Computed values

Crystal  System  Method  Remark  Energy of the separated products relative to the separated reactants [eV]
amorphous HfO2 with 6.7 OH/nm²  reaction O-H* + Hf(NMe2)4 → O-Hf(NMe2)3* + HNMe2 (Hf(NMe2)4 = tetrakis(dimethylamido)hafnium) at a full inhibitor layer of p-toluidine (bound by toluidine + OH* → C7H8N* + H2O; 4.2 per nm²), less one molecule per cell,, A = 1.19 nm² per cell  rev-vdW-DF2//r²SCAN+rVV10  not checked against measurements; one patch of a glass that a learned potential made  0.29